SevenNet-0+D3(BJ) (machine-learned potential) gives Cd2SeTe (I-42d, No. 122) (P = 0.5 GPa) a lowest optical phonon at the zone centre (negative if imaginary) of 28.23 cm⁻¹.
BEEF-vdW predicts that Sr2AgAs (Fm-3m, No. 225) has a lowest optical phonon at the zone centre (negative if imaginary) of 75.15 cm⁻¹.
r²SCAN+D3(BJ) predicts that SnS2 (R-3m) (+4.5% uniaxial strain along [1-100]) has a lowest optical phonon at the zone centre (negative if imaginary) of 22.89 cm⁻¹.
PET-OMAD-S (machine-learned potential) predicts that NbMoCN (R3m, No. 160) has a lowest optical phonon at the zone centre (negative if imaginary) of 173.9 cm⁻¹.
r2SCAN predicts that Ge2Sn5Si (Cmm2) (-1.5% biaxial strain in the (001) plane) has a lowest optical phonon at the zone centre (negative if imaginary) of 43.22 cm⁻¹.
PBEsol gives MgHgS2 (R-3m) (+1% biaxial strain in the (0001) plane, other dimensions held) a lowest optical phonon at the zone centre (negative if imaginary) of 83.44 cm⁻¹, a mean electronic relative permittivity of 5.944, a long-wavelength refractive index (mean over directions) of 2.438 and a birefringence (extraordinary less ordinary index) of 0.895.
r2SCAN predicts that In2Ga2SbAs3 (P3m1) has a lowest optical phonon at the zone centre (negative if imaginary) of 36.42 cm⁻¹, a mean lattice thermal conductivity at 300 K of 15.27 W/(m K), a lattice thermal conductivity across the c axis at 300 K of 16.30 W/(m K), a lattice thermal conductivity along the c axis at 300 K of 13.19 W/(m K) and a mean lattice thermal conductivity at 300 K with a single isotope of each element of 15.37 W/(m K).
PET-MAD-S 1.6 (machine-learned potential) predicts that LaPdSi (P-6m2, No. 187) (ε_[1-100] = +2.4%, uniaxial) has a lowest optical phonon at the zone centre (negative if imaginary) of 99.31 cm⁻¹.
PET-OMat-S (machine-learned potential) predicts that MgYZn2Al (I-4m2, No. 119) (lattice fixed to that of MgYZn2In) has a lowest optical phonon at the zone centre (negative if imaginary) of 78.58 cm⁻¹.
PET-OMAD-S (machine-learned potential) gives Hf3TiRh2 (P4mm, No. 99) (-1.5% isotropic strain within the (001) plane) a lowest optical phonon at the zone centre (negative if imaginary) of 66.51 cm⁻¹.
MACE-MPA-0 (machine-learned potential) gives D022 TaAl3 (I4/mmm) (+2% biaxial strain in the (001) plane, other dimensions held) a lowest optical phonon at the zone centre (negative if imaginary) of 159.5 cm⁻¹.
r2SCAN predicts that BaCaGe2O6 (Fm-3m, No. 225) has a lowest optical phonon at the zone centre (negative if imaginary) of -136.9 cm⁻¹.
r2SCAN gives Rb2Ag2ThO4 (C2/m, No. 12) a lowest optical phonon at the zone centre (negative if imaginary) of 50.42 cm⁻¹, a mean electronic relative permittivity of 4.039 and a long-wavelength refractive index (mean over directions) of 2.010.
PBEsol predicts that In2Ga2AlN5 (R3m, No. 160) has a lowest optical phonon at the zone centre (negative if imaginary) of 57.75 cm⁻¹.
PBEsol gives CuAgBi (P63mc, No. 186) a lowest optical phonon at the zone centre (negative if imaginary) of 41.85 cm⁻¹.
r2SCAN gives TiMo (Imma, No. 74) a lowest optical phonon at the zone centre (negative if imaginary) of 169.0 cm⁻¹, an electron-phonon coupling constant λ of 0.776 and an electrons' mean free path at 300 K of 2.963 nm.
rVV10 gives Si2Se (Cmcm, No. 63) (P = 2 GPa) a lowest optical phonon at the zone centre (negative if imaginary) of 63.69 cm⁻¹.
PBEsol predicts that Ag2CdSiS2Se2 (Fmm2, No. 42) has a lowest optical phonon at the zone centre (negative if imaginary) of 29.90 cm⁻¹.
PBEsol predicts that Ba2GaAl (R3m, No. 160) has a lowest optical phonon at the zone centre (negative if imaginary) of 51.96 cm⁻¹.
SevenNet-l3i5+D3(BJ) (machine-learned potential) gives rhombohedral Bi2Te3 (R-3m) a lowest optical phonon at the zone centre (negative if imaginary) of 38.31 cm⁻¹.
PET-OMat-S (machine-learned potential) gives HfCu6Ga (P4/mmm, No. 123) a lowest optical phonon at the zone centre (negative if imaginary) of 82.87 cm⁻¹.
MACE-MPA-0 (machine-learned potential) gives Rb2SrCdCl6 (Fm-3m, No. 225) a lowest optical phonon at the zone centre (negative if imaginary) of -43.63 cm⁻¹.
r2SCAN predicts that CuNiO2 (C2/m) (+0.5% biaxial strain in the (001) plane) (remark: doubtful) has a lowest optical phonon at the zone centre (negative if imaginary) of 147.0 cm⁻¹.
PBEsol gives Y3Fe2Cd (P4/mmm, No. 123) a lowest optical phonon at the zone centre (negative if imaginary) of 55.94 cm⁻¹.
MACE-MPA-0 (machine-learned potential) predicts that WMoAgAl9 (P312) has a lowest optical phonon at the zone centre (negative if imaginary) of 92.70 cm⁻¹.
HSE06 gives NiTaP2 (P63/mmc, No. 194) a lowest optical phonon at the zone centre (negative if imaginary) of 95.90 cm⁻¹.
r²SCAN+D3(BJ)-ATM predicts that K2AlInTe4 (I-42m, No. 121) has a lowest optical phonon at the zone centre (negative if imaginary) of 58.32 cm⁻¹, a mean electronic relative permittivity of 6.194 and a long-wavelength refractive index (mean over directions) of 2.489.
r2SCAN predicts that K3Li3P2 (R-3m, No. 166) has a lowest optical phonon at the zone centre (negative if imaginary) of 66.03 cm⁻¹, a mean electronic relative permittivity of 5.019 and a long-wavelength refractive index (mean over directions) of 2.240.
r2SCAN gives TiO2 (titania) (Pna21, No. 33) a lowest optical phonon at the zone centre (negative if imaginary) of 15.43 cm⁻¹.
r2SCAN gives TiNi4Pt (F-43m, No. 216) a lowest optical phonon at the zone centre (negative if imaginary) of 109.7 cm⁻¹.
r2SCAN gives LaTiNO2 (I212121, No. 24) a lowest optical phonon at the zone centre (negative if imaginary) of -60.50 cm⁻¹, a mean electronic relative permittivity of 7.710 and a long-wavelength refractive index (mean over directions) of 2.777.
PBEsol predicts that Ta2InAl (I-4m2, No. 119) has a lowest optical phonon at the zone centre (negative if imaginary) of 92.08 cm⁻¹, a resistivity from phonons at 300 K (in the basal plane) of 50.90 μΩ cm, a resistivity from phonons at 300 K (along c) of 22.05 μΩ cm, an electron-phonon coupling constant λ of 0.548 and an electrons' mean free path at 300 K of 4.044 nm.